Calculated properties

Crystal  Space group  Theory  Result
AgPb2Cl5  C2/c  r2SCAN + spin-orbit coupling  spin splitting of the valence band 0.00 meV; spin-splitting parameter α of the valence band 0.00 eV Å; spin-splitting energy ΔE (CB) 0.00 meV; spin-splitting coefficient αCB 0.00 eV Å
Ag2BaGeSSe3  Cm, No. 8  r2SCAN + spin-orbit coupling  spin splitting of the valence band 0.00 meV; spin-splitting parameter α of the valence band 0.09 eV Å; spin-splitting energy ΔE (CB) 0.00 meV; spin-splitting coefficient αCB 0.09 eV Å
PdPt3S8  R-3m, No. 166  r2SCAN + spin-orbit coupling  spin splitting of the valence band 0.00 meV; spin-splitting parameter α of the valence band 0.00 eV Å; spin-splitting energy ΔE (CB) 0.00 meV; spin-splitting coefficient αCB 0.00 eV Å
C13H13N3O2  P2_1, No. 4  r2SCAN + spin-orbit coupling  spin splitting of the valence band 0.00 meV; spin-splitting energy ΔE (CB) 0.00 meV
Br7CsPb3  C2/m, No. 12  r2SCAN + spin-orbit coupling  spin splitting of the valence band 0.00 meV; spin-splitting parameter α of the valence band 0.00 eV Å; spin-splitting energy ΔE (CB) 0.00 meV; spin-splitting coefficient αCB 0.00 eV Å
B2BaCdO5  C2, No. 5  r2SCAN + spin-orbit coupling  spin splitting of the valence band 19 meV; spin-splitting energy ΔE (CB) 0.00 meV
AuOSeY  P4/nmm, No. 129  r2SCAN + spin-orbit coupling  spin splitting of the valence band 0.00 meV; spin-splitting parameter α of the valence band 0.00 eV Å; spin-splitting energy ΔE (CB) 0.00 meV; spin-splitting coefficient αCB 0.00 eV Å
C28H36N2O4S2  P-1, No. 2  r2SCAN + spin-orbit coupling  spin splitting of the valence band 0.00 meV; spin-splitting parameter α of the valence band 0.00 eV Å; spin-splitting energy ΔE (CB) 0.00 meV; spin-splitting coefficient αCB 0.00 eV Å
C20H19ClN2O  P1  r2SCAN + spin-orbit coupling  spin splitting of the valence band 21 meV; spin-splitting energy ΔE (CB) 0.00 meV
Rb2Zn(CO3)2  C2/m  r2SCAN + spin-orbit coupling  spin splitting of the valence band 0.00 meV; spin-splitting parameter α of the valence band 0.00 eV Å; spin-splitting energy ΔE (CB) 0.00 meV; spin-splitting coefficient αCB 0.00 eV Å
AgSe3SrY  P2_1/m, No. 11  r2SCAN + spin-orbit coupling  spin splitting of the valence band 0.00 meV; spin-splitting parameter α of the valence band 0.00 eV Å; spin-splitting energy ΔE (CB) 0.00 meV; spin-splitting coefficient αCB 0.00 eV Å
MoNa2Nb2S6  R32, No. 155  r2SCAN + spin-orbit coupling  spin splitting of the valence band 1 meV; spin-splitting energy ΔE (CB) 38 meV
SrLa2PtO5  P4/mbm  r2SCAN + spin-orbit coupling  spin splitting of the valence band 0.00 meV; spin-splitting parameter α of the valence band 0.00 eV Å; spin-splitting energy ΔE (CB) 0.00 meV; spin-splitting coefficient αCB 0.00 eV Å
Sr3PbBr6Cl2  C2/m  r2SCAN + spin-orbit coupling  spin splitting of the valence band 0.00 meV; spin-splitting parameter α of the valence band 0.00 eV Å; spin-splitting energy ΔE (CB) 0.00 meV; spin-splitting coefficient αCB 0.00 eV Å
Br4GaNa2Tl  P2/m, No. 10  r2SCAN + spin-orbit coupling  spin splitting of the valence band 0.00 meV; spin-splitting parameter α of the valence band 0.00 eV Å; spin-splitting energy ΔE (CB) 0.00 meV; spin-splitting coefficient αCB 0.00 eV Å
tetragonal SrTiO3  I4/mcm  r2SCAN + spin-orbit coupling  spin splitting of the valence band 0.00 meV; spin-splitting parameter α of the valence band 0.00 eV Å; spin-splitting energy ΔE (CB) 0.00 meV; spin-splitting coefficient αCB 0.00 eV Å
rubidium germanium iodide (RbGeI3)  P2_12_12_1, No. 19  r2SCAN + spin-orbit coupling  spin splitting of the valence band 14 meV; spin-splitting energy ΔE (CB) 11 meV
Br4Cl2K2Th  C2/m, No. 12  r2SCAN + spin-orbit coupling  spin splitting of the valence band 0.00 meV; spin-splitting parameter α of the valence band 0.00 eV Å; spin-splitting energy ΔE (CB) 0.00 meV; spin-splitting coefficient αCB 0.00 eV Å
CsK3Sn2Zn2  Pm, No. 6  r2SCAN + spin-orbit coupling  spin splitting of the valence band 8 meV; spin-splitting energy ΔE (CB) 3 meV
FrAlPo2  C2/c  r2SCAN + spin-orbit coupling  spin splitting of the valence band 0.00 meV; spin-splitting parameter α of the valence band 0.00 eV Å; spin-splitting energy ΔE (CB) 0.00 meV; spin-splitting coefficient αCB 0.00 eV Å
RbKMgCl4  I4mm  r2SCAN + spin-orbit coupling  spin splitting of the valence band 0.00 meV; spin-splitting energy ΔE (CB) 0.00 meV
Br5CaCsK2  Immm, No. 71  r2SCAN + spin-orbit coupling  spin splitting of the valence band 0.00 meV; spin-splitting parameter α of the valence band 0.00 eV Å; spin-splitting energy ΔE (CB) 0.00 meV; spin-splitting coefficient αCB 0.00 eV Å
Al4As2O9  Pbam  r2SCAN + spin-orbit coupling  spin splitting of the valence band 0.00 meV; spin-splitting parameter α of the valence band 0.00 eV Å; spin-splitting energy ΔE (CB) 0.00 meV; spin-splitting coefficient αCB 0.00 eV Å
double perovskite Ca2LaNbO6  -  r2SCAN + spin-orbit coupling  spin splitting of the valence band 0.00 meV; spin-splitting parameter α of the valence band 0.00 eV Å; spin-splitting energy ΔE (CB) 0.00 meV; spin-splitting coefficient αCB 0.00 eV Å